Calculated properties

With r2SCAN+rVV10//rev-vdW-DF2, we obtain for Mo(110) with adsorbed CHC(C)O (remark: the same calculation in rev-vdW-DF2 missed its lab check) an E_form (ref. CH4(g), H2O(g), H2(g)) of 3.23 eV. Calculations on the polar Pca2₁ phase of ZrO2 with 6.25 cat.% Sm and compensating vacancies on 1.56% of O sites (stress-free, one quasi-random Zr30Sm2O63 cell, uniform polarization reversal through the tetragonal structure) with GGA-PBEsol (remark: not checked against measurements) yield a ferroelectric switching barrier of 34.1 meV per formula unit, a relative energy of the reversed state (initial state = 0, dopants not redistributed) of 21.5 meV per formula unit and a P_s along c (ΔP/2) of 48.1 μC/cm2. Calculations on the reaction Ga* + 3 HCl(g) + 2 PMe3(g) → Ga vacancy holding 3 H + GaCl3(PMe3)2(g) at a top Ga atom (originally bonded to 3 O) on pristine β-Ga2O3(010) (1.37 nm² cell) with r2SCAN+rVV10 (remark: not checked against measurements; the surface is metastable, as it has a lower form) yield an overall reaction energy, normalized per atom removed of -6.37 eV. With ωB97M-V/SMD//B3LYP-D4, we obtain for the first transition state in the aqueous cleavage of the Si-O bond of Si(OH)2-O in the ring Si(OH)2O(SiH2O)2 (a cluster model of strained SiO2) by F⁻ (3 further explicit waters, etchant at 1 mol/L, associative path; at this point: Si-F forms) a WBI(Si–O_leaving) of 0.68, an intrinsic atomic orbital (IAO) charge on the Si center of 1.90 e, an IAO charge on the leaving O of -1.02 e and a forming-bond Si–F Wiberg index of 0.20.